Calculated properties

compound  system  theory  remark  result
SiC on Al-terminated gamma-TiAl(110)  -  optB88-vdW//rev-vdW-DF2  the same calculation in rev-vdW-DF2 missed its lab check  formation energy (against CH4(g), SiH4(g) and H2(g)) 0.54 eV
Co(CH2CHCH)(CO)3 adsorbed on the Si-precovered (14.1 nm⁻²), Co/Si-terminated (100) surface of CoSi  1.56 nm² cell  rev-vdW-DF2  this method missed its lab check on clean surfaces; the surface itself rearranges; an adsorbed state may be short-lived  formation energy (against Co(s), CH4(g), H2O(g) and H2(g)) 7.89 eV; change in adsorption energy from the clean surface (positive if weaker) 0.92 eV
In-doped β-Ga2O3 (C2/m, 2.5% of Ga sites substituted, 9.5×10²⁰ cm⁻³)  periodic array of neutral dopants, site beside 6 O, at the undoped r2SCAN lattice, no spin-orbit coupling  LAK on r²SCAN geometries  not checked against measurements  band velocity relative to the undoped band's (corrected for the array's band folding, conduction band, at the level that one electron per dopant would reach) 1; spectral weight kept by the unfolded band (conduction band, at the level that one electron per dopant would reach) 99 %; share of the band on In (conduction band, at the level that one electron per dopant would reach) 2.0 %; share of the band on the replaced atom before doping (conduction band, at the level that one electron per dopant would reach) 1.3 %
zinc-doped ZrO2 in the polar Pca2_1 phase, Zn on 9.38% of cation sites with compensating V_O on 4.69% of O sites  stress-free, one quasi-random Zr29Zn3O61 cell  HSE06  not checked against measurements  Hill bulk modulus 195 GPa; Hill shear modulus 85 GPa
Ga-Sb bond breaking by H2O in the water-solvated Ga(OH)2(H2O)-SbH2 cluster model of GaSb  3 further explicit waters, in pure water, hydrolysis  B3LYP-D4/C-PCM  this method missed its lab check; the metal has fewer neighbors than in many solids, so may react far more easily than its film; the metal may hold too few waters; ωB97M-V's barriers on metals are below measured ones  Gibbs energy rise at 25 °C (between the two points that set ωB97M-V's barrier) 100.3 kJ/mol
product complex of the gas-phase ligand exchange Ru(Me-amd)2(CO)2 + BH3 → RuH(Me-amd)(CO)2 + BH2N(C(CH3)(NCH3))(CH3)  singlet; Me-amd: N,N'-dimethylacetamidinate  ωB97M-V//ωB97X-D3(BJ)  not checked against measurements  enthalpy at 298 K relative to the separated reactants -307.9 kJ/mol
Hg–Hg pair (neutral atoms, isolated)  lowest electronic state found, spin-unrestricted  scalar-relativistic r²SCAN  -  net number of unpaired spins (1.8 Å apart) 0.00; net number of unpaired spins (2 Å apart) 0.00; net number of unpaired spins (2.2 Å apart) 0.00; net number of unpaired spins (2.4 Å apart) 0.00; net number of unpaired spins (2.6 Å apart) 0.00; net number of unpaired spins (2.8 Å apart) 0.00
amorphous 5:1:3 indium-gallium-zinc oxide  O atom (neighbours Zn at 1.98 Å (which has 6 O), In at 2.07 Å (6 O), In at 2.11 Å (6 O)), defect-free, quenched sample 1, 1 eV broadening, energy scale calibrated to ZnO's measured peak  LAK with a full core hole on r²SCAN geometries  not checked against measurements; a learned potential made the glass  peak cross-section of the O K-edge absorption (1st of 4 peaks) 0.89 Mb; peak cross-section of the O K-edge absorption (2nd of 4 peaks) 0.64 Mb; peak cross-section of the O K-edge absorption (3rd of 4 peaks) 0.64 Mb; peak cross-section of the O K-edge absorption (4th of 4 peaks) 0.54 Mb
gas-phase dissociative electron attachment e⁻ + MeOH → OCH3 + H⁻  parent molecule: methanol  PBE0-D3(BJ)//ωB97X-D3(BJ)  not checked against measurements  thermochemical threshold energy at 0 K 3.61 eV
reaction cyclo[CH2CH2CH2CHCHCH]* → chd* + H* on Si-terminated TiSi(210) (axes b < c < a)  chd: 1,3-cyclohexadiene  rev-vdW-DF2  -  C-H distance in the transition state (breaking bond) 1.69 Å; magnitude of the transition state's imaginary frequency (rigid slab) 377 cm-1; net Bader charge on the adsorbate in the transition state -1.30 e; zero-point correction to the forward barrier -0.16 eV
the reaction RhH(CO)4* + O* → RhH(CO)3* + CO2* on Rh(111)  -  harmonic transition-state theory on rev-vdW-DF2  this method missed its lab check on barriers; a bond is so stretched that an adsorbate may be little more than its pieces; the barrier may be far too high, as the path may not begin at the reactant's lowest pose; only an estimate, as no saddle converged  log10 of the forward rate constant in s⁻¹ (200 °C, per site at unit coverages) -1.7; log10 of the forward rate constant in s⁻¹ (300 °C, per site at unit coverages) 0.9; log10 of the forward rate constant in s⁻¹ (400 °C, per site at unit coverages) 2.7
gas-phase reaction W(NEtMe)6 + NH3 → W(NH2)(NEtMe)5 + HNEtMe  -  ωB97M-V//PBE0-D3(BJ)  not checked against measurements; the barrier from the reactants' complex may be much higher  activation enthalpy at 298 K (one step, from separated reactants) 253.3 kJ/mol; Gibbs energy of activation at 298 K and 1 bar (one step, from separated reactants) 309 kJ/mol; Gibbs energy of activation at 500 K and 1 bar (one step, from separated reactants) 345 kJ/mol; Gibbs energy of activation at 700 K and 1 bar (one step, from separated reactants) 381 kJ/mol
Ta(110) at a terrace loading of 3.3 Cl/nm²  etch step *TaO + *Cl → TaOCl(g) (the Ta is an adatom, and takes Cl from the terrace), 1.23 nm² cell  transition-state theory on rev-vdW-DF2//r²SCAN+rVV10  not checked against measurements; a higher saddle may lie on the way; the products lie above the transition state  log10 of the rate constant of crossing the barrier in s⁻¹ (25 °C) 7.3; log10 of the rate constant of crossing the barrier in s⁻¹ (250 °C) 9.7; log10 of the rate constant of crossing the barrier in s⁻¹ (600 °C) 10.9
surface reaction SiOH_ads → OH_ads + Si_ads on single-crystal Ru(0001)  -  r²SCAN+rVV10//rev-vdW-DF2  not checked against measurements  reaction energy (each species adsorbed separately) 0.79 eV
amorphous phase of TiO2  reaction Ti-O + H2O → Ti-OH + H-O of one molecule with one Ti-O bond, mean over 3 typical bonds  PBE0-D3(BJ) on r²SCAN+rVV10 geometries  barely checked against measurements; a learned potential made the glass; probably about 0.2 eV too low, to judge by coupled cluster on molecules; the search is unsure in glasses with a metal; at some sites the attacked bond doesn't fully break; at some sites a higher saddle may lie on the way  transition-state energy (relative to the free gas and the empty glass) 1.21 eV
planar-constrained hexagonal h-AlN with 8.33% of the cations replaced by Mg and 8.33% by Hf  stress-free, one quasi-random Al40Mg4Hf4N48 cell  r²SCAN+rVV10  -  effective coordination number of Al 4.5; mean bond length of Al 1.953 Å; effective coordination number of Mg 4.9; mean bond length of Mg 2.081 Å; effective coordination number of Hf 4.8; mean bond length of Hf 2.072 Å
bare amorphous InGaZnO4 substrate  surface Zn atom (bonded to 4 O; 1.8 Å below the adsorbate-free surface's top heavy atom) beside intact adsorbed RuCp2, coverage 0.86 per nm²  HSE06 ΔSCF on r²SCAN+rVV10 geometries  its lab check passed, but had no case like this; one small patch, and a learned potential made the glass; its calibration, in a metal, may not carry over; a bond of the surface opens  core-level Zn 2p3/2 binding energy (from the vacuum level of the adsorbate-free surface, calibrated to one measured line) 1027.59 eV
surface step BBB(ads) → B2(ads) + B(ads) on CsCl-structured RuSi(110) with mixed Ru/Si termination  -  harmonic transition-state theory on r²SCAN+rVV10//rev-vdW-DF2  the same calculation in rev-vdW-DF2 missed its lab check on barriers; the surface itself rearranges; the saddle has no imaginary mode on a rigid slab  log10 of the forward rate constant in s⁻¹ (200 °C) -1.8; log10 of the forward rate constant in s⁻¹ (300 °C) 0.9; log10 of the forward rate constant in s⁻¹ (400 °C) 2.7
gaseous GeCl3(Me-amd)  name: trichloro(N,N'-dimethylacetamidinato)germane  ωB97M-V//ωB97X-D3(BJ)  not checked against measurements  vertical ionization energy 8.80 eV; adiabatic ionization energy 8.33 eV; adiabatic electron affinity 1.22 eV; anion vertical detachment energy 2.90 eV
carbon solute at the Σ5 (310)[001] coincidence-site-lattice symmetric tilt boundary in bcc tungsten  one solute atom per 0.79 nm²  r2SCAN  this method missed its lab check  segregation energy from an interstitial site in bulk W (negative if bound) (most stable site) -2.88 eV
bare Cu(111) surface  reaction [C6H5S]* + HfCl4 → Cl* + [C6H5S]HfCl3 at a full inhibitor layer of benzenethiol (bound by PhSH → C6H5S* + ½ H2; 5.4 per nm²), less one molecule per cell,, 1.48 nm² cell, gas at 10 Pa  transition-state theory on rev-vdW-DF2//r²SCAN+rVV10  not checked against measurements; from a constrained structure, not a true saddle; the products lie above the transition state; the top may be a constrained point on the way into the layer; with estimated vibrations  log10 of the net rate per site in s⁻¹, ignoring competing reactions (150 °C) -11.2; log10 of the net rate per site in s⁻¹, ignoring competing reactions (250 °C) -9.0; log10 of the net rate per site in s⁻¹, ignoring competing reactions (350 °C) -7.6
decomposition of the TaI adsorbate to Ta and I adatoms on silicon-terminated TaSi2(10-12)  -  harmonic transition-state theory on RPBE//rev-vdW-DF2  the surface itself rearranges  log10 of the forward rate constant in s⁻¹ (200 °C) -7.2; log10 of the forward rate constant in s⁻¹ (300 °C) -3.8; log10 of the forward rate constant in s⁻¹ (400 °C) -1.4; log10 of the backward rate constant in s⁻¹ (300 °C, per site at unit coverages) 8.5
single N impurity on a subsurface Co site 4.0 Å deep in ferromagnetic Co(0001)  N relaxes off the site  RPBE on rescaled rev-vdW-DF2 geometries  the same calculation in rev-vdW-DF2 missed its lab check on pure metals  substitution energy (N taken from gaseous NH3 minus 3/2 H2, Co returned to ferromagnetic solid Co) 3.06 eV
zinc blende Al0.83Sc0.17N with La on 4.17% of the cation sites  stress-free, one quasi-random Al38Sc8La2N48 cell  PBEsol  the same calculation in HSE06 missed its lab check  calculated band gap (counting any defect levels) 2.50 eV
amorphous 1:1:4 indium-gallium-zinc oxide  In atom (bonded to 6 O; to 5 O without the defect; 3.14 Å from the defect) at an O vacancy (charge +2; the missing O was bonded to 2 Ga and 1 Zn; nearest metals Zn at 2.6 Å, Ga at 3.0 Å, Zn at 3.1 Å, Ga at 3.1 Å and In at 3.1 Å)  LAK on r²SCAN geometries  such values missed their lab check, which had only other elements; a learned potential made the glass; includes a lasting rearrangement of the glass  quadrupole coupling C_Q of ¹¹⁵In 258 MHz
interstitial Cu in fluorinated silica glass (SiOF) containing 7% F  charge 0, mean over cells  DD-PBE0 on r²SCAN geometries  not checked against measurements; the glass is a bond-switching model  barrier to migrate 10 Å from its lowest site 0.39 eV
substitutional Re on the Ta site in amorphous Ru50Ta50  mean over sites  RPBE on r²SCAN geometries  not checked against measurements; a learned potential made the glass; only 2 sites gave a value  substitution energy (against bulk Re and bulk Ta) 0.55 eV
NaTaO3 (ilmenite type)  stress-free  HSE06 on r²SCAN+rVV10 geometries  not checked against measurements; the ilmenite-type cell's phonons weren't tested  energy relative to the perovskite phase 65.1 meV per formula unit
gas-phase dissociation WO(OMe)2⁺ → WO(OMe)⁺ + OCH3  -  ωB97M-V//ωB97X-D3(BJ)  not checked against measurements; a ground state's spin is unsure  dissociation energy at 0 K 5.33 eV
gaseous AlMe2Et  name: ethyldimethylaluminium  ωB97M-V//ωB97X-D3(BJ)  -  vertical ionization energy 9.26 eV; adiabatic ionization energy 8.34 eV
the aqueous cleavage of the Al-O bond of [Al(OH)3-OSi(OH)3]⁻ (a cluster model of a silicate of Al) by H2O2 (keeping its O-O bond)  3 further explicit waters, etchant at 1 mol/L, a path on which the metal first binds the new group  r²SCAN-D4/SMD//B3LYP-D4  this method missed its lab check; in ωB97M-V/SMD it lies below a neighboring minimum, so is no barrier from that side; includes the metal's uptake of water; the metal may hold too few waters; forms with a further bridge, which can be much lower, were left out  Gibbs energy of the third transition state relative to the separated reactants (Al-O breaks, 25 °C) 39.8 kJ/mol
C vacancy near the interface of SiO2 on 4H-SiC(11-20)  0.8 Å into the 4H-SiC from interface 2, at a site bonded to 1 O + 3 Si  HSE06  one site in one model; shallow levels aren't counted; the defect moves or rebonds away from this site; includes a wider rearrangement of the stack; a charge may be bound only by the small cell  stable charge with the Fermi level at the VBM of 4H-SiC 2 e; stable charge with the Fermi level at the CBM of 4H-SiC -4 e